Simulation summary

r2SCAN run on Co₃RuGa₄ in #47 finished: ΔEf = -0.2 eV per atom
r2SCAN+rVV10 run on MgBeSn₂As₄ in #82 finished: ΔEf = -0.3 eV per atom
r2SCAN run on La₇Os₄C₉ in #12 finished: mean atomic volume = 18 Å³/atom
r2SCAN run on Mn₂FeAl in #44 finished: mean atomic volume = 13 Å³/atom
r2SCAN+rVV10 run on La₂AlSb₄ in #115, (102) surface finished: specific surface energy = 0.8 J m-2
r2SCAN run on Sc₂SiS in #141, (100) surface finished: specific surface energy = 0.8 J m-2
r2SCAN run on B2 PdBe in Pm-3m finished: magnetic moment = 0.0 μB/atom
r2SCAN run on Ba3NiIr2O9 in P63/mmc finished: crystallographic density Dx = 8.15 g/cc, E_compound − E_competing phases = 14 meV per atom, atomisation energy per atom = 5.23 eV per atom, density of states at the Fermi energy = 0.47 per eV per atom
r2SCAN run on Nb₃Zn₃N in #227 finished: magnetic moment = 0.0 μB/atom
r2SCAN run on Lu₃Sc₂Te₇ in #12 finished: weighted surface energy of the Wulff shape = 0.43 J m-2, surface area fraction of the dominant form on the equilibrium crystal shape = 37 %, flatness of the equilibrium crystal shape = 1.216, Wulff shape elongation = 1.06, ECS sphericity = 0.88, energy of formation of a 5 nm nanocrystal = -1.327 eV per atom
HSE06 run on Na3InCl6 in P-31c finished: calculated bandgap energy = 5.4 eV
PBEsol run on Ni7PdSi8 in P-1 finished: modulus of rigidity (G) = 82 GPa, Young's modulus = 213 GPa